First-principles data

formula  system  functional  remark  result
α-quartz SiO2(10-10) with 7.6 vicinal silanols per nm², after adsorbing 6.1 HF per nm²  1.31 nm² cell  r²SCAN+rVV10  from a provisional projection  F-Si ICOHP (avg.), added F attached to 1 Si -9.05 eV; ⟨ICOBI⟩(F–Si), added F, CN_Si = 1 0.67
reaction Rh(EtCp)(cod)* → Rh(cyclo[C(CHCH3)CHCHCHCH])(cod)* + H* on Rh(211) precovered with 7.9 NH per nm²  1.78 nm² cell, cod: 1,5-cyclooctadiene  RPBE//rev-vdW-DF2  any barrier to entering the layer is left out  TS energy vs. gas-phase reactant 1.20 eV
Y-substituted polar orthorhombic HfO$_{2}$ with Y on 12.5% of cation sites and 3.12% of the O sites vacant to compensate it  clamped to the polar phase's (001) plane at +2% biaxial strain, in its own lowest orientation, one quasi-random Hf28Y4O62 cell  DFT-LDA  not checked against measurements  short lattice constant of the pseudocubic cell 4.956 Å; intermediate pseudocubic lattice parameter 5.117 Å; largest of the three pseudocubic cell lengths 5.291 Å
aqueous cleavage of the Si-O bond of Si(CH$_{2}$CH$_{2}$CF$_{3}$)(OH)$_{2}$-OSiH$_{3}$ (a cluster model of a low-k film or a silane's monolayer) by HF  3 further explicit waters, etchant at 1 mol/L, associative path  r²SCAN-D4/SMD//B3LYP-D4  this method missed its lab check  Δ‡G at 25 °C (greatest increase from the reactants or any preceding local minimum) 56.7 kJ/mol; common logarithm of the transition-state theory (TST) rate per bond per second in 1 molar etchant at 25 °C 2.9